DFT results

compound	case	theory	remark	stable charge state at the VBM of 4H-SiC [e]	thermodynamically stable charge state with the Fermi level at the 4H-SiC CBM [e]
a C vacancy near the interface of SiO2 on 4H-SiC(1-100)	1.2 Å into the 4H-SiC from interface 2, at a site bonded to 4 Si	r2SCAN meta-GGA	one site in one model; shallow levels aren't counted; the carrier is trapped on other atoms nearby; involves a charge that breaks a bond of the interface's own	2	-2